Calculated properties

[HSE06] tetragonal Cs₂ZrWN₄ in I4̄: calculated bandgap = 2.99 eV
[r²SCAN] hollandite-type NaMn₄O₈: mass per unit volume = 4.55 g/cc, cohesive energy = 4.87 eV per atom, Fermi-level density of states = 0.27 per eV per atom
[rev-vdW-DF2] monoclinic GaSe₆Cl₃ in Cm: mass per unit volume = 3.16 g/cc
[r²SCAN] orthorhombic AcSiO₂N in Cmc2₁: calculated bandgap = 3.07 eV